DFT results

bare CoSi2(111), ending in a Si-Co-Si trilayer, surface Si atom (bonded to 3 Co and Si, and to Ni of the adsorbate; 0.1 Å above the adsorbate-free surface's top heavy atom) beside intact adsorbed NiCp2, coverage 0.91 per nm² | r2SCAN on r2SCAN+rVV10 geometries (remark: partly dissociated, with a bond stretched by over 18%) | Q_Bader of Si (ground state): 0.58 e | Bader atomic charge q(Si) in the core-hole final state, hole charge counted: -0.37 e
bare β-Si3N4(10-10), surface Si atom (bonded to 3 N, and to S of the adsorbate; 0.2 Å above the adsorbate-free surface's top heavy atom) beside intact adsorbed H2S, coverage 0.76 per nm² | r2SCAN on r2SCAN+rVV10 geometries | Q_Bader of Si (ground state): 3.00 e | Bader atomic charge q(Si) in the core-hole final state, hole charge counted: 2.81 e